According to r2SCAN, Cs2NiCl5 (I4mm) has an electron effective mass m* of 2.92 mₑ.
According to PBEsol, the (10-10) surface of Ta2RuFe3 (P63/mmc) (4.1 Å film) has a density of states within about 0.2 eV of the Fermi energy of 1.273 states/eV per atom, a spin polarization around the Fermi energy of -29.51 % and a highest spin moment of any atom of 2.381 μB.
According to HSE06, the (100) surface of VRh (Cmmm) (slab thickness = 8.6 Å) has a calculated Eg of 0.00 eV.
According to SOGGA, a neutral vacant oxygen site (next to 2 Pt and 1 Sn) in SnPtO4 (P2/m) (24-atom cell, μi = μi(pure element)) (remark: doubtful: it includes the strain energy of another functional's geometry) has a formation energy of 2.98 eV.
According to r²SCAN+D3(BJ), a neutral In vacancy in a sheet of InSiTe3 (30-atom cell, from the pure elements) (remark: doubtful: it includes the strain energy of another functional's geometry) has a formation energy of 3.41 eV.
According to PBEsol, the (001) surface of MoGe2O6 (C2/c) (slab thickness = 10.6 Å) has a CBM depth below vacuum of 4.96 eV.
At the MS0 level, the (100) surface of ordered Mg0.6Zn0.4 (Immm) (slab thickness = 6.6 Å) shows an electron work function of 3.92 eV.
According to rev-vdW-DF2, InCu3Au4Sn4 (C2/m) has a density of states within about 0.4 eV of the Fermi energy of 0.341 states/eV per atom.
At the r2SCAN level, TaRu3Ge2 (P4/mmm) shows a density of states within about 0.2 eV of the Fermi energy of 0.530 states/eV per atom.
According to mTASK, La4Pd2Ag5 (P2/m) has a density of states within about 0.4 eV of the Fermi energy of 0.569 states/eV per atom.
At the r²SCAN+D3(BJ)-ATM level, a gallium-on-cadmium substitution (next to 4 S) in CdZn3S3Se (P3m1) (1 out of 8) shows a substitutional energy of 1.18 eV.
According to r2SCAN, La4AuBr5 (C2/m) has a shortest interatomic distance of 2.964 Å.
According to r2SCAN, neutral hydrogen at an interstitial site in edgarite (Nb3FeS6) (P6322) (calculated in a cell of 40 atoms) has a greatest distance moved by any host atom of 0.053 Å.
At the rVV10 level, an yttrium-on-hafnium substitution in Hf2ZrTiSe8 (P2/m) (1 out of 6) shows a substitutional energy of -0.43 eV.
At the r²SCAN+SOC level, Sr3Cu4Al2 (C2/m) shows a density of states within about 0.4 eV of the Fermi energy of 0.473 states/eV per atom.
At the PBEsol+DMFT level, a rhodium-on-vanadium substitution in VSe (P63/mmc) (1 out of 18) (remark: not the ground state) shows a largest long-lived d-shell local moment in the paramagnetic state of 2.929 μB and a highest instantaneous on-site magnetic moment of the d electrons of 3.086 μB.